DFT results

1. F-doped Σ11 (113)[11̄0] symmetric tilt grain boundary in fcc Au, substituting for Au 2.5 Å from the boundary plane, one solute atom per 0.71 nm²: r2SCAN meta-GGA (remark: this method missed its lab check) E_seg relative to a substitutional site in bulk Au (negative if bound) 0.08 eV